Simulation summary

With r2SCAN, we obtain for interstitial C next to a vacancy of La in LaSi2 [I41/amd] (remark: not checked against measurements) an E_f − E_f,min for C sites, La-rich limit bounded by zero native defect formation energy of 2.51 eV, an E_f − E_f,min for C sites, Si-rich limit bounded by zero native defect formation energy of 0.00 eV and a formation energy above that of the most favorable C site, for chemical potentials at the middle of their allowed range of 1.11 eV.
With PBEsol, we obtain for interstitial C in orthorhombic palladium monosilicide [Pnma] (remark: not checked against measurements; a lower pair with a displaced host atom isn't counted) an E_f − E_f,min for C sites, Pd-rich limit bounded by zero native defect formation energy of 0.05 eV.
With RPBE, we obtain for interstitial C adjacent to a La vacancy in cubic LaAl2 [Fd-3m] (remark: not checked against measurements; a host atom left its site as it relaxed) an E_f − E_f,min for C sites, Al-rich limit bounded by zero native defect formation energy of 0.00 eV, an E_f − E_f,min for C sites, La-rich limit bounded by zero native defect formation energy of 1.96 eV and a formation energy above that of the most favorable C site, for chemical potentials at the middle of their allowed range of 0.81 eV.